compound; space group; case; functional; separation of the neighboring palladium atoms pulled apart most when sheared to 0% strain [Å]; separation of the neighboring palladium atoms pulled apart most when sheared to 1.4% strain [Å]; separation of the neighboring palladium atoms pulled apart most when sheared to 3.5% strain [Å]; separation of the neighboring palladium atoms pulled apart most when sheared to 7% strain [Å]
Pd2Si (palladium silicide); P-62m, No. 189; Fe2P-type phase, under pure shear stress on (01-10) along [0001]; DFT (r2SCAN); 2.821; 2.839; 2.870; 2.926